Calculated properties

hexagonal TiSi3O8 (space group P-6m2), P-6m2 atomic arrangement with 30% mixed pairs by GGA-PBE (remark: doubtful: it includes the strain energy of another functional's geometry) => total energy with respect to the P3m1 configuration with 50% unlike-atom pairs 1.778 meV atom⁻¹
hexagonal ordered Na0.5Li0.5Se (space group P-6m2) by MS2 (remark: doubtful: it includes the strain energy of another functional's geometry) => total energy with respect to the P3m1 configuration with 50% unlike-atom pairs 0.383 meV atom⁻¹
hexagonal ordered Na0.5Li0.5S (space group P-6m2) by MS2 (remark: doubtful: it includes the strain energy of another functional's geometry) => total energy with respect to the P3m1 configuration with 50% unlike-atom pairs 0.258 meV atom⁻¹
Pd2Te2SeS (space group P3m1), P3m1 order with 38% unlike pairs by PET-OMat-S (machine-learned potential) (remark: doubtful: it includes the strain energy of another functional's geometry) => total energy with respect to the P3m1 configuration with 50% unlike-atom pairs 12.18 meV atom⁻¹